According to WC, the (100) surface of Cd4HgS5 (Imm2) (8.3 Å film) has an ionization energy of 5.87 eV. According to PBEsol, WCoPt (Imm2) has an E_f of -0.18 eV atom⁻¹.